According to r²SCAN, a vacancy of Al in rhombohedral LaAlO3 [R-3c] (net spin 3 μB at charge +2 and 2 μB at charge +1) (remark: the same atoms are lower as another defect; the spin is unsure) has a mass-weighted displacement ΔQ between charge states +2 and +1 of 2.73 amu^½ Å and a largest shift in atomic position between the relaxed +2 and +1 charge states of 0.20 Å.
At the HSE06 level, Be on Zr's site in monoclinic ZrO2 [P21/c] (net spin 1 μB at charge -1 and 0 μB at charge -2) (remark: it has rearranged away from the named sites; one charge is never the lowest (negative U)) shows a mass-weighted displacement ΔQ between charge states -1 and -2 of 2.53 amu^½ Å and a largest shift in atomic position between the relaxed -1 and -2 charge states of 0.20 Å.
According to DD-r2SCAN, Hf at the Si position next to a Na interstitial defect in alpha-quartz O2Si (net spin 1 μB at charge 0 and 0 μB at charge -1) (remark: one charge is never the lowest (negative U)) has a mass-weighted displacement ΔQ between charge states 0 and -1 of 16.44 amu^½ Å and a largest shift in atomic position between the relaxed 0 and -1 charge states of 1.52 Å.
At the DD-r2SCAN level, Fe at the Ga position next to a H interstitial defect in wurtzite GaN (net spin 5 μB at charge +1 and 4 μB at charge 0, in a metastable form at charge +1) shows a mass-weighted displacement ΔQ between charge states +1 and 0 of 4.25 amu^½ Å and a largest shift in atomic position between the relaxed +1 and 0 charge states of 1.04 Å.
According to HSE06, V_As near the Al2O3/In0.5Ga0.5As(110) interface (3.1 Å into the In0.5Ga0.5As from interface 1, the upper (110) face of In0.5Ga0.5As against Al2O3, at a site bonded to 2 Ga + 2 In) (remark: one site in one model; one charge is only metastable; not converged with the cell's size; this method missed its lab check; includes rebonding) has a mass-weighted displacement ΔQ between charge states +3 and +1 of 27.3 amu^½ Å.
At the DD-r2SCAN level, Ga on Al's site next to a vacancy of N in wurtzite AlN [P63mc] (net spin 1 μB at charge 0 and 0 μB at charge -1, in a metastable form at charge 0) shows a mass-weighted displacement ΔQ between charge states 0 and -1 of 1.56 amu^½ Å and a largest shift in atomic position between the relaxed 0 and -1 charge states of 0.12 Å.
At the HISS level, O on C's site next to a vacancy of C in 4H-SiC [P63mc] (on the hexagonal site of C and the quasi-cubic site of C, net spin 1 μB at charge +1 and 0 μB at charge 0) shows a mass-weighted displacement ΔQ between charge states +1 and 0 of 1.39 amu^½ Å and a largest shift in atomic position between the relaxed +1 and 0 charge states of 0.21 Å.